First-principles data

junction of (110)-oriented bcc Nb with (111)-oriented fcc Ir, lower crystal first, 5:6 ratio of surface cells, max. strain 0.6%, 19° between close-packed directions of adjacent crystals by PBEsol + SOC + Landauer transport (remark: the same calculation in r2SCAN missed its lab check; an idealized interface) → specific resistance 0.770 fΩ m², mean electron reflectivity seen from the lower Nb 59.3 %, mean electron reflectivity seen from the upper Ir 57.8 %, areal Landauer conductance 0.7609 ×10¹⁵ S/m²
C54 TiSi2(001) / fcc Rh(111) junction, listed from the bottom up, matched at 1:3 surface cells, strained by up to 1.3%, close-packed rows parallel, with a the shortest axis and c the longest by r2SCAN + Landauer transport (remark: this method missed its lab check on sharp joins of pure metals; an idealized interface; it has moments that may be an artifact) → specific resistance 1.35 fΩ m², ⟨R⟩ for electrons incident from the bottom TiSi2 26.8 %, mean electron reflectivity seen from the upper Rh 81.7 %, areal Landauer conductance 0.4008 ×10¹⁵ S/m²
a fault with a vector of about [0 -0.15 0.33], which began as the W-rich antiphase boundary on (0 0 1) with displacement vector 1/3[0 0 1] in C11b WSi2 by PBEsol + SOC + Landauer transport (remark: the same calculation in r2SCAN missed its lab check on pure metals' clean boundaries; it slid to another displacement vector as it relaxed; sensitive to the cell, as the crystal has few channels) → specific resistance 8.30 fΩ m², ⟨R⟩, average electron reflection probability 55.0 %, areal Landauer conductance 0.06623 ×10¹⁵ S/m²
the bcc Mo(110) / CsCl-type RuAl(110) junction, listed from the bottom up, matched at 4:2 surface cells, strained by up to 2.8%, close-packed rows parallel by LAK + Landauer transport (remark: the same calculation in r2SCAN missed its lab check on sharp joins of pure metals; an idealized interface) → specific resistance 2.98 fΩ m², mean electron reflectivity seen from the lower Mo 77.9 %, mean backscattering probability for electrons from the upper RuAl 79.6 %, areal Landauer conductance 0.2640 ×10¹⁵ S/m²
the Ti-terminated rock-salt TiN(111) / CsCl-type RuAl(110) junction, listed from the bottom up, matched at 10:6 surface cells, strained by up to 1.2%, each crystal's close-packed rows turned from the last one's by 19° by PBEsol + Landauer transport (remark: the same calculation in r2SCAN missed its lab check on sharp joins of pure metals; an idealized interface) → specific resistance 1.52 fΩ m², ⟨R⟩ for electrons incident from the bottom TiN 66.5 %, mean backscattering probability for electrons from the upper RuAl 67.7 %, areal Landauer conductance 0.4409 ×10¹⁵ S/m²
Σ27 (115)[1-10] symmetric tilt grain boundary in fcc Cu by r2SCAN + Landauer transport (remark: this method missed its lab check; may depend on the cell's size; the boundary changed form in its last relaxation) → specific resistance 0.122 fΩ m², ⟨R⟩, average electron reflection probability 12.1 %, areal Landauer conductance 0.9935 ×10¹⁵ S/m²
fcc-Rh(111)/S/fcc-Rh(111) with an interfacial S areal density of 12.4 nm⁻², bottom to top, close-packed rows parallel, leads twinned by LAK + Landauer transport (remark: the same calculation in r2SCAN missed its lab check on sharp joins of pure metals; an idealized interface; a lower structure may exist) → specific resistance 1.04 fΩ m², ⟨R⟩, average electron reflection probability 69.8 %, areal Landauer conductance 0.6700 ×10¹⁵ S/m²
Ru(0001)/a-W5Si3/Ru(0001) sandwich with a roughly 10 Å melt-quenched W5Si3 layer between hcp Ru electrodes, lowest-energy of 3 small samples, layers listed bottom to top, close-packed rows parallel by r2SCAN + Landauer transport (remark: this method missed its lab check on sharp joins of pure metals; a learned potential made the glass) → specific resistance 2.54 fΩ m², ⟨R⟩, average electron reflection probability 81.1 %, areal Landauer conductance 0.3197 ×10¹⁵ S/m²
Ru(0001)/a-TiO/Ru(0001) sandwich with a roughly 7 Å melt-quenched TiO layer between hcp Ru electrodes, lowest-energy of 3 small samples, layers listed bottom to top, close-packed rows parallel by LAK + Landauer transport (remark: the same calculation in r2SCAN missed its lab check on sharp joins of pure metals; a learned potential made the glass) → specific resistance 12.8 fΩ m², ⟨R⟩, average electron reflection probability 95.6 %, areal Landauer conductance 0.07481 ×10¹⁵ S/m²
fcc Cu(111) / D513 Ni2Al3(11-20) junction, lowest layer listed first, 12 and 2 surface cells matched, strain within 2.8%, close-packed rows parallel by PBEsol + Landauer transport (remark: the same calculation in r2SCAN missed its lab check on sharp joins of pure metals; an idealized interface) → specific resistance 0.704 fΩ m², mean electron reflectivity seen from the lower Cu 54.8 %, mean backscattering probability for electrons from the upper Ni2Al3 16.0 %, areal Landauer conductance 0.5031 ×10¹⁵ S/m²
heterostructure with two bcc Mo(110) leads separated by an hcp Ti(0001) spacer 4 atomic layers thick, layers bottom-up, 15:14:15 surface cells, max. strain 0.9%, close-packed directions parallel by PBEsol + Landauer transport (remark: the same calculation in r2SCAN missed its lab check on sharp joins of pure metals; an idealized interface) → specific resistance 2.24 fΩ m², ⟨R⟩, average electron reflection probability 72.8 %, areal Landauer conductance 0.3255 ×10¹⁵ S/m²
interface between Al- and Al2-terminated θ-CuAl2(110) slabs with 8.2 interfacial Si atoms per nm², bottom layer named first, in-plane close-packed directions parallel by PBEsol + Landauer transport (remark: the same calculation in r2SCAN missed its lab check on sharp joins of pure metals; an idealized interface) → specific resistance 0.679 fΩ m², ⟨R⟩, average electron reflection probability 38.5 %, areal Landauer conductance 0.5674 ×10¹⁵ S/m²
Σ29 (520)[001] symmetric tilt grain boundary in CsCl-type RuAl by PBEsol + Landauer transport (remark: the same calculation in r2SCAN missed its lab check on pure metals' clean boundaries; a lower structure may exist; its magnetic state is unsure) → specific resistance 2.14 fΩ m², ⟨R⟩, average electron reflection probability 73.9 %, areal Landauer conductance 0.3458 ×10¹⁵ S/m²
Σ3(55-4)/(-1-18)[1-10] asymmetric tilt GB in bcc W by PBEsol + Landauer transport (remark: the same calculation in r2SCAN missed its lab check) → specific resistance 1.19 fΩ m², electron reflection coefficient R (mean), (55-4) side incidence 52.1 %, electron reflection coefficient R (mean), (-1-18) side incidence 53.7 %, areal Landauer conductance 0.4446 ×10¹⁵ S/m²
Σ3 (111)[1-10] symmetric tilt grain boundary (coherent twin) in fcc Au by PBEsol + SOC + Landauer transport (remark: the same calculation in r2SCAN missed its lab check) → specific resistance 0.0536 fΩ m², ⟨R⟩, average electron reflection probability 4.30 %, areal Landauer conductance 0.8022 ×10¹⁵ S/m²
Σ3(55-1)/(117)[1-10] asymmetric tilt GB in bcc Mo by LAK + Landauer transport (remark: the same calculation in r2SCAN missed its lab check) → specific resistance 0.943 fΩ m², electron reflection coefficient R (mean), (55-1) side incidence 50.8 %, electron reflection coefficient R (mean), (117) side incidence 53.6 %, areal Landauer conductance 0.5535 ×10¹⁵ S/m²
the fcc Cu(111) / Lu-terminated CrB-type LuSi(010) junction, listed from the bottom up, matched at 6:2 surface cells, strained by up to 3%, close-packed rows parallel by r2SCAN + Landauer transport (remark: this method missed its lab check on sharp joins of pure metals; an idealized interface) → specific resistance 3.06 fΩ m², mean electron reflectivity seen from the lower Cu 82.8 %, mean backscattering probability for electrons from the upper LuSi 35.3 %, areal Landauer conductance 0.1928 ×10¹⁵ S/m²
D513 Ni2Al3(11-20) / 3 O atoms per nm² / D513 Ni2Al3(11-20) junction, bottom layer named first, in-plane close-packed directions parallel by LAK + Landauer transport (remark: the same calculation in r2SCAN missed its lab check on sharp joins of pure metals; an idealized interface) → specific resistance 0.878 fΩ m², ⟨R⟩, average electron reflection probability 32.6 %, areal Landauer conductance 0.3707 ×10¹⁵ S/m²
asymmetric 14.6° tilt grain boundary about [0001], (5 -9 4 0)/(1 -3 2 0) in hcp Ru by r2SCAN + Landauer transport (remark: this method missed its lab check) → specific resistance 0.449 fΩ m², electron reflection coefficient R (mean), (5 -9 4 0) side incidence 39.1 %, electron reflection coefficient R (mean), (1 -3 2 0) side incidence 40.3 %, areal Landauer conductance 0.8839 ×10¹⁵ S/m²
Σ3 (11-1)/(-1-15)[1-10] asymmetric tilt grain boundary in fluorite NiSi2 by PBEsol + Landauer transport (remark: the same calculation in r2SCAN missed its lab check on pure metals' clean boundaries) → specific resistance 2.57 fΩ m², electron reflection coefficient R (mean), (11-1) side incidence 61.8 %, electron reflection coefficient R (mean), (-1-15) side incidence 58.4 %, areal Landauer conductance 0.2340 ×10¹⁵ S/m²
D022 Al3Nb(112) / 7.3 Cl atoms per nm² / D022 Al3Nb(112) junction, bottom to top, close-packed rows parallel, leads twinned by PBEsol + Landauer transport (remark: the same calculation in r2SCAN missed its lab check on sharp joins of pure metals; an idealized interface; sensitive to the cell, as the crystal has few channels) → specific resistance 29.0 fΩ m², ⟨R⟩, average electron reflection probability 75.8 %, areal Landauer conductance 0.02615 ×10¹⁵ S/m²
bcc Mo(110) / 7.5 Cl atoms per nm² / CsCl-type NiAl(110) junction, lower crystal first, 9:6 ratio of surface cells, max. strain 2.5%, 16° between close-packed directions of adjacent crystals by r2SCAN + Landauer transport (remark: this method missed its lab check on sharp joins of pure metals; an idealized interface) → specific resistance 3.01 fΩ m², mean electron reflectivity seen from the lower Mo 77.1 %, mean backscattering probability for electrons from the upper NiAl 75.9 %, areal Landauer conductance 0.2543 ×10¹⁵ S/m²
Σ19 (331)[1-10] symmetric tilt grain boundary in rock-salt TiN by PBEsol + Landauer transport (remark: the same calculation in r2SCAN missed its lab check on pure metals' clean boundaries; its magnetic state is unsure) → specific resistance 0.910 fΩ m², ⟨R⟩, average electron reflection probability 53.9 %, areal Landauer conductance 0.5921 ×10¹⁵ S/m²
Σ3 (112)[1-10] symmetric tilt grain boundary in L12 Al3Sc by PBEsol + Landauer transport (remark: the same calculation in r2SCAN missed its lab check on pure metals' clean boundaries) → specific resistance 1.73 fΩ m², ⟨R⟩, average electron reflection probability 49.5 %, areal Landauer conductance 0.2852 ×10¹⁵ S/m²